Calculated properties

According to r2SCAN+rVV10, the reaction H(surface) + 1/2 Cl2(g) → Cl(surface) + 1/2 H2(g) on diamond(111), with one H on each top C atom, after replacing 9.1 H per nm² by Cl (in-plane supercell area: 0.88 nm2) (remark: this method missed its lab check on metals) has a mean reaction energy between zero coverage and this coverage of 0.31 eV.
According to ωB97X-D3(BJ), the entrance-channel complex of the gas-phase AlF3 + CH3CH2OH → Al(CH3CH2O)F2 + HF protolysis (2S+1 = 1) has a length of the Al–F bond that is cleaved in the reaction of 1.66 Å, an Al-F Mayer bond order (bond broken by the reaction) of 1.06, a length of the H–O bond that is cleaved in the reaction of 0.97 Å, a H-O Mayer bond order (bond broken by the reaction) of 0.93, a separation of the aluminum and oxygen atoms between which the reaction forms a bond of 1.91 Å and an Al-O MBO (bond formed on reaction) of 0.56.
At the ωB97X-D3(BJ) level, the transition state of the gas-phase oxidative addition IrH(PF3)3 + CH4 → IrH2(CH3)(PF3)3 (singlet path) shows a distance between the C and H atoms of the bond being broken of 1.50 Å, a MBO of the breaking C–H bond of 0.43, an interatomic distance R(Ir-C) of the incipient bond of 2.28 Å, a Mayer bond order of the developing iridium–carbon bond of 0.54, an interatomic distance R(Ir-H) of the incipient bond of 1.65 Å and a Mayer bond order of the developing iridium–hydrogen bond of 0.52.
According to r2SCAN meta-GGA, a Zn atom (bonded to 4 O; 2.91 Å from the defect) at interstitial H (charge +1; as a hydroxyl; nearest metals In at 2.5 Å, In at 2.7 Å, In at 2.8 Å, Zn at 2.9 Å and Zn at 3.1 Å) in amorphous In-Ga-Zn oxide (In:Ga:Zn = 2:1:3) (remark: such values missed their lab check; a learned potential made the glass) has a ⁶⁷Zn quadrupole coupling constant (C_Q) of 32.1 MHz and a quadrupolar asymmetry parameter ηQ of 0.22.
According to r2SCAN meta-GGA, an ordered alloy with Be on 1 of 8 Al sites in AlN (P63mc) (wurtzite structure, neutral Al7BeN8 cell of symmetry P3m1, in tension along [0001], other stresses relaxed) (remark: the cell distorts with no load, and only one orientation of that was followed; on a k-mesh that may miss the band edges) has a computed E_LUMO − E_HOMO at tensile strain ε = 0% (0 in case of carrier doping by the impurity) of 0.61 eV, a computed E_LUMO − E_HOMO at tensile strain ε = 1% (0 in case of carrier doping by the impurity) of 0.63 eV, a computed E_LUMO − E_HOMO at tensile strain ε = 2.5% (0 in case of carrier doping by the impurity) of 0.59 eV, a computed E_LUMO − E_HOMO at tensile strain ε = 5% (0 in case of carrier doping by the impurity) of 0.51 eV, a computed E_LUMO − E_HOMO at tensile strain ε = 7.5% (0 in case of carrier doping by the impurity) of 0.41 eV and a computed E_LUMO − E_HOMO at tensile strain ε = 10% (0 in case of carrier doping by the impurity) of 0.31 eV.
According to HSE06 on r2SCAN+rVV10 geometries, BN (P63/mmc) (layered hexagonal structure, in tension along [2-1-10], other stresses relaxed) (remark: the same calculation in r2SCAN+rVV10 missed its lab check; in r2SCAN+rVV10 an instability sets in before the peak) has an intrinsic tensile strength (estimate at the r2SCAN+rVV10 peak-stress strain) of 124.4 GPa.
According to r2SCAN+rVV10//rev-vdW-DF2, SiHI2(ads) on Mo5Si3(110) with Si termination (remark: the same calculation in rev-vdW-DF2 missed its lab check) has a formation energy (gas-phase references: HI, SiH4, H2) of -3.37 eV.
According to PBEsol on HSE06 geometries, W on Si's site in diamond cubic Si (Fd-3m) (charge -1, spin 1/2, about D2d symmetry, nucleus: Si with 4 Si at 2.35 to 2.36 Å, 7.71 Å from the atom with the most spin, mean of 4 alike) has a N↑ − N↓ in the atom's Voronoi cell of 0.003 electrons.
At the DFT-LDA level, the polar Pca2₁ phase of HfO2 with 3.12 cat.% Mg and 3.12 cat.% Mo (fully relaxed (zero stress), one Hf30MgMoO64 SQS realization, single ferroelectric domain, Voigt axes 1 ∥ long lattice vector and 3 ∥ P counted from fluorite) (remark: not checked against measurements) shows an elastic stiffness coefficient c44 (Voigt notation) of 91 GPa, an elastic stiffness coefficient c55 (Voigt notation) of 96 GPa and an elastic stiffness coefficient c66 (Voigt notation) of 136 GPa.
According to CCSD(T) with measured sublimation enthalpies and rev-vdW-DF2's formation energy of the solid, the reaction Sc(N(CH3)2)3(g) + 1/3 Si3H8(g) → ScSi(s) + 3 CH3NCH2(g) + 17/6 H2(g) has a reaction enthalpy at 298 K of 2.11 eV.
According to DFT (PBEsol), Al diffusion along the Σ5 (001) twist GB in fcc Cu (remark: the same calculation in r2SCAN missed its lab check; may depend on the cell's width) has a Q along [-130] (formation + migration) of 0.92 eV, an activation energy in the easiest direction minus the bulk value of -1.06 eV and a minimum Qgb plus segregation energy, relative to lattice diffusion of -1.19 eV.
At the r2SCAN meta-GGA level, a N(O)-Ti(Hf) pair in baddeleyite-type hafnium oxide (q = -1, 4-fold coordinated O site, host O–Hf bond lengths 2.14–2.25 Å) shows a Bader charge of one O atom 4.7 Å from the defect center of -1.30 e.
According to r2SCAN-D4//ωB97X-D3(BJ), the product complex for the gas-phase protonolysis reaction Nb(CH3O)5 + HCOOH → Nb(CH3O)4(HCOO) + CH3OH (2S+1 = 1) (remark: not checked against measurements) has a relative enthalpy at 298 K (vs. separated reactants) of -113.1 kJ/mol.
At the RPBE on rescaled rev-vdW-DF2 geometries level, Ni in place of one Ti atom in the top plane of the Ti(0001) surface (remark: the same calculation in rev-vdW-DF2 missed its lab check on pure metals; magnetic, but relaxed without spin) shows a substitutional formation energy referenced to ferromagnetic solid Ni and to solid Ti of -0.65 eV and a solute segregation energy (zero at the corresponding site 4.5 Å deep, negative where this site is more stable) of -0.50 eV.
At the HISS level, an O vacancy with added 2 F near the interface of amorphous La2O3 on amorphous SiO2 (0.5 Å into the amorphous La2O3 from interface 1) (remark: one site in one model; a nearby site is lower; a lower state of another sort isn't counted; a lower structure may be missing; not checked against measurements) shows a passivation energy gain relative to 2 free F atoms (positive = bound), for the Fermi level at EV in a-La2O3 of 7.72 eV.
At the rev-vdW-DF2 level, an ordered monolayer of the thiol C6H6S (R-SH → RS* + H*, R = phenyl, H* on a surface anion) on uncovered (110) surface of GeO2 with the rutile structure (2.8 molecules/nm², 1 per cell) (remark: sensitive to the slab's thickness) shows a mean number of adsorbate–substrate bonds of 1 per molecule and a S(molecule)–Ge(surface) bond length of 2.33 Å.